Calculated properties

r²SCAN+U run on triclinic Zr₁₅VO₃₂ [P1] finished: stiffness coefficient c24 = 32.4 GPa, stiffness coefficient c25 = 3.4 GPa, stiffness coefficient c26 = 4.5 GPa, stiffness coefficient c34 = -13.9 GPa, stiffness coefficient c35 = 6.5 GPa, stiffness coefficient c36 = 3.1 GPa
DFT (r2SCAN) run on orthorhombic TaO(PO₄) [Pnma] finished: effective hole mass parallel to b = 0.95 m_0, effective hole mass along the crystallographic c axis = 10 m_0, effective mass of holes in the a direction = 20 m_0
hybrid DFT (HSE06) run on triclinic Li₆V₂OF₁₁ [P1] finished: calculated bandgap = 2.8 eV
DFT (r2SCAN) run on orthorhombic TbMnSi [Pnma] finished: orbital-resolved DOS at EF for Tb 5d (eV⁻¹ per Tb atom) = 1.01, orbital-resolved DOS at EF for Mn 3d (eV⁻¹ per Mn atom) = 0.72, orbital-resolved DOS at EF for Si 3p (eV⁻¹ per Si atom) = 0.14
DFT (r2SCAN) run on monoclinic TlSr(CO₃)₂ [C2/c] finished: electric field gradient Vzz at Tl = -9.43 ×10²¹ V/m², asymmetry parameter η of the Tl EFG tensor = 0.38, electric field gradient Vzz at Sr = -3.24 ×10²¹ V/m², asymmetry parameter η of the Sr EFG tensor = 0.20, size of the Sr NMR quadrupolar coupling CQ = 23.9 MHz, maximum strontium nuclear quadrupole resonance (NQR) frequency = 3.97 MHz
DFT (r2SCAN) run on triclinic Pd₈BiAs₂ [P1̄] finished: plasma frequency = 3.65 eV, vF,rms = 5.12 ×10⁵ m/s, ρλ = 20.0 ×10⁻¹⁶ Ω m², minimum plasma energy ħω_p = 3.07 eV, ωp,max = 4.30 eV, ρλ product along the best axis = 14.5 ×10⁻¹⁶ Ω m²
DFT (r2SCAN) run on monoclinic YAu₈In₂ [C2/m] finished: In 5p PDOS per atom integrated over occupied states = 2.4, occupied In 5p band centre relative to EF = -3.87 eV
DFT (r2SCAN) run on tetragonal Er₂Mg [I4/mmm] finished: reflectance at 450 nm = 62 %, reflectance at 550 nm = 53 %, reflectance at 633 nm = 51 %, reflectance at 650 nm = 50 %
r²SCAN+U shifted to the HSE06 gap run on NiCrO(PO4) [C2/c] finished: index of refraction at 589 nm for light polarized 25° from the c-axis = 1.86, index of refraction for b-polarized light (589 nm) = 1.88, refractive index n at 57° from [100] (λ = 589 nm) = 1.95
DFT (r2SCAN) run on cubic Tl₂B₁₂H₁₂ [Fm3̄] finished: asymmetry parameter η of the H EFG tensor = 0.04, size of the H NMR quadrupolar coupling CQ = 0.135 MHz, maximum hydrogen nuclear quadrupole resonance (NQR) frequency = 0.102 MHz
DFT (r2SCAN) run on hexagonal CrP [P6̄m2] finished: 400–700 nm absorption cross section per volume of a sphere in water in the small-particle limit = 13 μm²/μm³, 700–1350 nm absorption cross section per volume of a sphere in water in the small-particle limit = 4.4 μm²/μm³
r²SCAN+SOC run on Cs3Ca2H7 [I4/mmm] finished: r2SCAN-calculated gap including spin-orbit effects = 3.46 eV
DFT (r2SCAN) run on orthorhombic Cr₂Ni₆Rh [Fmmm] finished: mean atoms-in-molecules (AIM) basin volume for Cr = 10.0 Å3, mean atoms-in-molecules (AIM) basin volume for Ni = 11.3 Å3, mean atoms-in-molecules (AIM) basin volume for Rh = 15.1 Å3
DFT (r2SCAN) run on tetragonal La₂CuGa₄Al₃ [P4̄m2] finished: formation enthalpy = -0.5 eV/atom
r²SCAN+rVV10 run on C18H48GeSi3Sn [R3] finished: effective mass of electrons = 0.95 m_0
DFT (r2SCAN) run on rhombohedral Pu₂Ir₃Zn [R3̄m] finished: density of states at the Fermi level = 1.24 per eV per atom